r2SCAN gives Al-substituted Hf site at the (110) twin boundary of monoclinic-phase HfO₂ (substituting on the most open Hf site, charge -1, one solute atom per 1.15 nm²) (remark: not checked against measurements; no finite-size charge correction) an E_seg relative to a substitutional site in bulk HfO₂ (negative if bound) of -0.43 eV.